* gaseous Ru(allyl)(CO)⁺, singlet, cation of: (allyl)(carbonyl)ruthenium: ωB97X-D3(BJ) Hirshfeld charge on the Ru atom 0.65 e, Hirshfeld charge on the allyl ligand 0.26 e, Hirshfeld charge on the carbonyl ligand 0.09 e
* gaseous RuI2(CO), name: carbonyldiiodoruthenium: ωB97X-D3(BJ) Hirshfeld charge on the Ru atom 0.39 e, Hirshfeld charge on each I atom -0.19 e, Hirshfeld charge on the carbonyl ligand -0.02 e, Hirshfeld spin population on the Ru atom 1.72, Hirshfeld spin population on each I atom 0.15, Hirshfeld spin population on the carbonyl ligand -0.03
* gaseous Ru(CO)4(PMe3)⁺, doublet, cation of: tetracarbonyl(trimethylphosphine)ruthenium: ωB97X-D3(BJ) Hirshfeld charge on the Ru atom 0.24 e, least positive Hirshfeld charge on one carbonyl ligand 0.05 e, most positive Hirshfeld charge on one carbonyl ligand 0.09 e, Hirshfeld charge on the trimethylphosphine ligand 0.47 e, Hirshfeld spin population on the Ru atom 0.61, lowest Hirshfeld spin population on one carbonyl ligand 0.06
* gaseous Ru(CO)3(PMe3)⁺, doublet, cation of: tricarbonyl(trimethylphosphine)ruthenium: ωB97X-D3(BJ) Hirshfeld charge on the Ru atom 0.27 e, least positive Hirshfeld charge on one carbonyl ligand 0.08 e, most positive Hirshfeld charge on one carbonyl ligand 0.09 e, Hirshfeld charge on the trimethylphosphine ligand 0.45 e, Hirshfeld spin population on the Ru atom 0.98, Hirshfeld spin population on each carbonyl ligand 0.00
* gaseous Ru(PhEt)(C4H6)⁻, doublet, anion of: (butadiene)(ethylbenzene)ruthenium: ωB97X-D3(BJ) (remark: the ion is at best metastable) Hirshfeld charge on the Ru atom 0.34 e, Hirshfeld charge on the ethylbenzene ligand -0.68 e, Hirshfeld charge on the butadiene ligand -0.66 e, Hirshfeld spin population on the Ru atom 0.16, Hirshfeld spin population on the ethylbenzene ligand 0.78, Hirshfeld spin population on the butadiene ligand 0.07
* gaseous Ru(CO)2(NH3), name: amminedicarbonylruthenium: ωB97X-D3(BJ) Hirshfeld charge on the Ru atom 0.11 e, least positive Hirshfeld charge on one carbonyl ligand -0.19 e, most positive Hirshfeld charge on one carbonyl ligand -0.17 e, Hirshfeld charge on the ammine ligand 0.25 e
* gaseous RuF(CO)⁺, triplet, cation of: carbonylfluororuthenium: ωB97X-D3(BJ) (remark: a ground state's spin is unsure) Hirshfeld charge on the Ru atom 0.96 e, Hirshfeld charge on the F atom -0.17 e, Hirshfeld charge on the carbonyl ligand 0.21 e, Hirshfeld spin population on the Ru atom 1.85, Hirshfeld spin population on the F atom 0.15, Hirshfeld spin population on the carbonyl ligand 0.00
* gaseous Ru(CO)(PH3)⁻, doublet, anion of: carbonyl(phosphine)ruthenium: ωB97X-D3(BJ) Hirshfeld charge on the Ru atom -0.36 e, Hirshfeld charge on the carbonyl ligand -0.45 e, Hirshfeld charge on the phosphine ligand -0.19 e, Hirshfeld spin population on the Ru atom 1.06, Hirshfeld spin population on the carbonyl ligand -0.07, Hirshfeld spin population on the phosphine ligand 0.01
* gaseous Ru(dmae)⁻, quintet, anion of: (2-dimethylaminoethoxo)ruthenium: ωB97X-D3(BJ) Hirshfeld charge on the Ru atom -0.42 e, Hirshfeld charge on the 2-dimethylaminoethoxo ligand -0.58 e, Hirshfeld spin population on the Ru atom 3.72, Hirshfeld spin population on the 2-dimethylaminoethoxo ligand 0.28
* gaseous RuH2Cl⁺, quintet, rearranged, cation of: chlorodihydridoruthenium: ωB97X-D3(BJ) (remark: a ground state's spin is unsure) Hirshfeld charge on the Ru atom 0.83 e, Hirshfeld charge on each H atom 0.09 e, Hirshfeld charge on the Cl atom -0.01 e, Hirshfeld spin population on the Ru atom 3.44, Hirshfeld spin population on each H atom 0.03, Hirshfeld spin population on the Cl atom 0.50
* gaseous Ru(CO)3(OH2)⁻, doublet, in loosely held pieces, anion of: aquatricarbonylruthenium: ωB97X-D3(BJ) Hirshfeld charge on the Ru atom 0.00 e, Hirshfeld spin population on the Ru atom 0.58
* gaseous Ru(MeCp)H, name: hydrido(methylcyclopentadienyl)ruthenium: ωB97X-D3(BJ) Hirshfeld charge on the Ru atom 0.28 e, Hirshfeld charge on the methylcyclopentadienyl ligand -0.08 e, Hirshfeld charge on the lone H on the central Ru -0.20 e